Computed values

W on Cu's site in amorphous Cu50Zr50, mean over sites | RPBE on r²SCAN geometries (remark: the same calculation in r2SCAN missed its lab check; a learned potential made the glass; some hops differ from the host atom's; only 1 site gave a value; sites were chosen for an easy hop of the host's atom) | activation energy offset from copper self-diffusion by vacancy hopping (migration energy difference minus vacancy binding energy) -0.30 eV